DFT results

## monoclinic Mn$_9$Mo$_2$Sc (space group C2)
DFT-r2SCAN results
principal component of the electric field gradient at the scandium site: 1.46 ×10²¹ V/m²
electric field gradient asymmetry η at the scandium nucleus: 0.32
magnitude of e²qQ/h at the Sc site: 7.79 MHz
maximum scandium nuclear quadrupole resonance (NQR) frequency: 1.65 MHz
principal component of the electric field gradient at the molybdenum site: 2.85 ×10²¹ V/m²
electric field gradient asymmetry η at the molybdenum nucleus: 0.83